Q: What does HSE06 give for boron on the gallium site adjacent to manganese on the gallium site in α-gallium(III) nitride (charge -1, spin 5/2, about C1 symmetry, nucleus: Ga with 4 N at 1.91 to 1.96 Å, 3.17 Å from the atom with the most spin, mean of 2 alike) (remark: the isotropic part lacks core polarization)?
A: The smallest-magnitude principal value of the ⁶⁹Ga hyperfine tensor is 7.13 MHz, the gallium-69 hyperfine parameter along the principal axis of second-strongest coupling is 7.88 MHz and the gallium-69 hyperfine parameter along the principal axis of strongest coupling is 9.37 MHz.